Na3NpO4(OH)2·2H2O (P21/c) by r2SCAN meta-GGA => hull distance 5 meV/atom, atomization energy per atom 4.19 eV/atom, crystal density 3.87 g cm⁻³, formation enthalpy with spin-orbit coupling -1.744 eV/atom
Zn4CuMg8 (I4/m, tetragonal) by r2SCAN meta-GGA => copper 3d occupation number per atom 9.8, EF-referenced center of mass of the occupied Cu 3d partial DOS -3.49 eV, zinc 3d occupation number per atom 10, EF-referenced center of mass of the occupied Zn 3d partial DOS -7.80 eV
C13H16N2O6S (P1) by r²SCAN+rVV10 => splitting of the top two valence bands 0.02 eV
Mn5W (F-43m, cubic) by r2SCAN meta-GGA => reflectance at 450 nm 60 %, reflectance at 550 nm 63 %, reflectance at 633 nm 64 %, reflectance at 650 nm 64 %
FeCs3O3 (P2_1/c, monoclinic) by r²SCAN+U => nearest-neighbour Fe–O distance 1.86 Å, nearest-neighbour Cs–O distance 2.84 Å
Zn7Mg2La3 (R-3m, rhombohedral) by r2SCAN meta-GGA => mean Bader effective charge QB of La 1.18 e, mean Bader effective charge QB of Mg 1.40 e, mean Bader effective charge QB of Zn -0.91 e
Sc6PtGa2 (Immm) by r2SCAN meta-GGA => gallium 4p occupation number per atom 2.8, EF-referenced center of mass of the occupied Ga 4p partial DOS -1.92 eV
RhCoSrGe2 (I-4m2, tetragonal) by r2SCAN meta-GGA => g(EF) 0.29 per eV per atom
Fe2Pd9Zn (P4/mmm) by r2SCAN meta-GGA => mean Bader effective charge QB of Fe 0.85 e, mean Bader effective charge QB of Pd -0.25 e, mean Bader effective charge QB of Zn 0.55 e
MnCoRuGa (F-43m) by r2SCAN meta-GGA => elastic shear modulus 99.3 GPa, modulus of elasticity in tension 253 GPa, Poisson ratio 0.27, crystal density 9.31 g cm⁻³, K 184 GPa, universal anisotropy 0.97
Ru6Ta5Sb (Immm, orthorhombic) by r2SCAN meta-GGA => tantalum 5d occupation number per atom 3.8, EF-referenced center of mass of the occupied Ta 5d partial DOS -2.98 eV, ruthenium 4d occupation number per atom 7.4, EF-referenced center of mass of the occupied Ru 4d partial DOS -2.94 eV, antimony 5s occupation number per atom 1.4, EF-referenced center of mass of the occupied Sb 5s partial DOS -11.26 eV
Cu2Cl3 (Cc, monoclinic) by HSE06 hybrid DFT => calculated bandgap 0.47 eV
MnTl2GeTe4 (I-42m, tetragonal) by r²SCAN+rVV10 => electron density-of-states effective mass 0.54 mₑ, effective DOS Nc (T = 300 K) 1e+19 per cm³, energy distance to the next-lowest conduction band with the same spin orientation 0.61 eV, hole effective mass 0.55 mₑ, hole DOS mass mdh 0.77 mₑ, effective DOS Nv (T = 300 K) 1.7e+19 per cm³
Fe8MnZn3O16 (P-4m2, tetragonal) by r²SCAN+U => electron effective mass 2.50 mₑ
C2H6AlCl3Te (Pbcm) by r²SCAN+rVV10 => mean Bader effective charge QB of Al 2.37 e, mean Bader effective charge QB of C -0.37 e, mean Bader effective charge QB of H 0.09 e, mean Bader effective charge QB of Te 0.34 e, mean Bader effective charge QB of Cl -0.83 e
Fe2Yb (P6_3/mmc, hexagonal) by r2SCAN meta-GGA => Bader volume averaged over Yb sites 16.0 Å³, Bader volume averaged over Fe sites 17.3 Å³
Ni5ScSi2 (Immm, orthorhombic) by r2SCAN meta-GGA => principal component of the electric field gradient at the scandium site -2.11 ×10²¹ V/m², ηQ(Sc) 0.59, modulus of the scandium nuclear quadrupole coupling e²Qq/h 11.2 MHz, highest nuclear quadrupole resonance frequency of scandium 2.31 MHz, principal component of the electric field gradient at the silicon site 2.47 ×10²¹ V/m², ηQ(Si) 0.16
Zr5C3N2 (R-3m, rhombohedral) by r2SCAN meta-GGA => Bader volume averaged over Zr sites 11.4 Å³, Bader volume averaged over C sites 14.3 Å³, Bader volume averaged over N sites 13.3 Å³
Ir12VHf3 (P4/mmm, tetragonal) by r2SCAN meta-GGA => principal component of the electric field gradient at the vanadium site -0.34 ×10²¹ V/m², ηQ(V) 0.00, modulus of the vanadium nuclear quadrupole coupling e²Qq/h 0.430 MHz, highest nuclear quadrupole resonance frequency of vanadium 0.092 MHz
AlPd2Y5 (I4/mcm, tetragonal) by r2SCAN meta-GGA => principal component of the electric field gradient at the palladium site -6.39 ×10²¹ V/m², ηQ(Pd) 0.19, modulus of the palladium nuclear quadrupole coupling e²Qq/h 102 MHz, highest nuclear quadrupole resonance frequency of palladium 30.4 MHz, principal component of the electric field gradient at the aluminum site -0.46 ×10²¹ V/m², ηQ(Al) 0.00
VCr4CuSe8 (F-43m, cubic) by r²SCAN shifted to the HSE06 gap => refractive index in the long-wavelength limit 3.72, high-frequency relative permittivity 13.8, real refractive index (589 nm) 2.64, direct optical absorption onset E_onset at 1 μm⁻¹ 1.29 eV, calculated onset energy in excess of the band gap Eg 0.35 eV, direct optical absorption onset E_onset at 10 μm⁻¹ 1.29 eV
ScFeF5 (P2_1/c, monoclinic) by r²SCAN+U => hull distance 54 meV/atom, crystal density 3.23 g cm⁻³
Zr6N5 (C2/m, monoclinic) by r2SCAN meta-GGA (remark: metallic, and in good metals electrons carry most of the heat) => Wiedemann–Franz electronic thermal conductivity at 300 K 17 W/m·K, K/μ 1.82, vl 7.46 km/s, transverse acoustic velocity 4.20 km/s, average sound velocity 4.67 km/s, Debye temperature 589 K, minimum lattice thermal conductivity κ_min 1.6 W/m·K
PaY2Rb2Se6 (C2/m, monoclinic) by r²SCAN+rVV10 => rubidium 4p occupation number per atom 6.0, Rb 4p-band center vs. VBM (occupied states) -11.94 eV, yttrium 4d occupation number per atom 1.7, protactinium 6d occupation number per atom 2.4, protactinium 5f occupation number per atom 1.8, Pa 5f-band center vs. VBM (occupied states) -1.06 eV
C12H13NO4S (P-1, triclinic) by r²SCAN+rVV10 => volume per atom 9.1 Å³/atom
Pd4ZrHf2Si4 (Immm, orthorhombic) by r2SCAN meta-GGA => ε″ (interband, 3 eV) 15, ε″ (interband, 5 eV) 9.0
C16H18N4O2 (P-1, triclinic) by r²SCAN+rVV10 => formation energy -0.16 eV/atom
GaAu12Mg3 (P4/mmm, tetragonal) by r2SCAN meta-GGA => ε″ (interband, 3 eV) 9.1, ε″ (interband, 5 eV) 4.8
Bi2Y4Sb (I-42d, tetragonal), antimony-121 Mössbauer spectra by r²SCAN+rVV10 => isomeric shift of Sb referred to InSb 1.65 mm/s, Mössbauer quadrupole coupling of antimony -3.28 mm/s, principal component of the electric field gradient at the antimony site 7.47 ×10²¹ V/m², ηQ(Sb) 0.00
Ga2ZnSe4 (P-42m, tetragonal) by r²SCAN shifted to the HSE06 gap => calculated onset energy in excess of the band gap Eg 0.07 eV, direct optical absorption onset E_onset at 10 μm⁻¹ 3.24 eV, direct optical absorption coefficient α at λ = 589 nm 0.00 per μm, ideal solar cell efficiency for a 0.5 μm thick absorber with direct absorption only 16.9 %
K3BiP2O8 (P2_1/m, monoclinic) by r2SCAN meta-GGA => nearest-neighbour P–O distance 1.52 Å, nearest-neighbour Bi–O distance 2.36 Å, nearest-neighbour K–O distance 2.64 Å
CrWB2 (I-4m2, tetragonal) by r2SCAN meta-GGA => absolute local spin moment on Cr including SOC 1.40 μ_B